1. Ir(acac)(CO)2 adsorbed on Ir(111) precovered with 7.4 Si per nm², 1.61 nm² cell, acac: acetylacetonate: rev-vdW-DF2 shortest Ir–Si bond length between adsorbate and surface 2.41 Å, shortest C–Si bond length between adsorbate and surface 1.95 Å, longest C-C bond length in the adsorbate 1.55 Å, longest Ir-O bond length in the adsorbate 2.30 Å, longest C-O bond length in the adsorbate 1.38 Å, longest Ir-C bond length in the adsorbate 1.96 Å